First-principles data

clean Ru(0001), surface Ru atom (bonded to 9 Ru, and to F of the adsorbate; level with the adsorbate-free surface's top heavy atom; one of 2 alike) beside intact adsorbed hexafluorobutadiene, coverage 0.99 × 10¹⁴ cm⁻² | r2SCAN on r2SCAN+rVV10 geometries | ground-state QTAIM charge of Ru: 0.09 e | Bader atomic charge q(Ru) in the core-hole final state, hole charge counted: -0.19 e | range of initial-state Ru 3d5/2 core-level shifts among like atoms (max − min): 0.09 eV